DFT results

| crystal | system | functional | remark | isotropic hyperfine interaction with the indium-115 nucleus [MHz] | principal ¹¹⁵In hyperfine coupling constant of least magnitude [MHz] | ¹¹⁵In hyperfine coupling tensor principal component (intermediate in magnitude) [MHz] | ¹¹⁵In HFCC (largest-magnitude principal component) [MHz] |
|---|---|---|---|---|---|---|---|
| amorphous 2:1:1 indium-gallium-zinc oxide | In atom (neighbours O at 2.01, 2.07, 2.07 and 2.25 Å; nearest metal Zn at 3.16 Å; 2.31 Å from the defect) at an O vacancy (charge +1; the missing O was bonded to 1 In, 1 Ga and 1 Zn; nearest metals Ga at 1.6 Å, In at 2.3 Å, Zn at 2.6 Å, Ga at 3.4 Å and Zn at 3.5 Å) | r2SCAN | not checked against measurements; a learned potential made the glass; this method's Ga and In couplings were 30 to 70% too small in two measured radicals; the isotropic part lacks core polarization; this form is never the stable one in HSE06 | 230 | 199 | 202 | 289 |
| low-density non-crystalline InGaZnO4 (mass density 4.75 g/cm³) | In atom (neighbours O at 2.04, 2.11, 2.15, 2.20, 2.27 and 2.56 Å; nearest metal Ga at 2.98 Å; 4.57 Å from the defect) at an O vacancy (charge +1; the missing O was bonded to 3 In; nearest metals In at 2.0 Å, In at 2.2 Å, In at 2.3 Å, Ga at 3.3 Å and Ga at 3.7 Å) | r2SCAN | not checked against measurements; a learned potential made the glass; this method's Ga and In couplings were 30 to 70% too small in two measured radicals; the isotropic part lacks core polarization; this form is never the stable one in HSE06 | 100 | 99.0 | 99.0 | 102 |
| amorphous 1:1:2 indium-gallium-zinc oxide | In atom (neighbours O at 2.07, 2.11 and 2.17 Å; nearest metal Zn at 2.95 Å; 1.64 Å from the defect) with the most spin in its sphere at an O vacancy (charge +1; the missing O was bonded to 1 In, 1 Ga and 2 Zn; nearest metals In at 1.6 Å, Zn at 2.3 Å, Zn at 2.5 Å, Ga at 2.7 Å and Zn at 3.5 Å) | r2SCAN | not checked against measurements; a learned potential made the glass; this method's Ga and In couplings were 30 to 70% too small in two measured radicals; the isotropic part lacks core polarization; this form is never the stable one in HSE06 | 5084 | 4973 | 4975 | 5303 |
| amorphous 1:3:2 indium-gallium-zinc oxide | In atom (neighbours O at 2.10, 2.12, 2.15, 2.17, 2.25 and 2.32 Å; nearest metal Ga at 2.91 Å; 5.04 Å from the defect) at an O vacancy (charge +1; the missing O was bonded to 1 In, 1 Ga and 1 Zn; nearest metals Zn at 1.7 Å, Ga at 1.9 Å, In at 2.6 Å, Ga at 3.0 Å and Ga at 3.0 Å) | r2SCAN | not checked against measurements; a learned potential made the glass; this method's Ga and In couplings were 30 to 70% too small in two measured radicals; the isotropic part lacks core polarization; this form is never the stable one in HSE06 | 72.8 | 70.4 | 70.6 | 77.5 |
| amorphous In-Zn oxide (In:Zn = 1:2) | In atom (neighbours O at 2.07, 2.08, 2.13 and 2.23 Å; nearest metal In at 2.86 Å; 4.76 Å from the defect) at an O vacancy (charge +1; the missing O was bonded to 2 In and 2 Zn; nearest metals Zn at 2.1 Å, Zn at 2.2 Å, In at 2.3 Å, In at 2.6 Å and Zn at 3.3 Å) | HSE06 on r2SCAN geometries | not checked against measurements; a learned potential made the glass; it may ionize in a larger cell; this method's Ga and In couplings were 30 to 70% too small in two measured radicals; the isotropic part lacks core polarization; this form is never the stable one in HSE06 | 1834 | 1771 | 1777 | 1954 |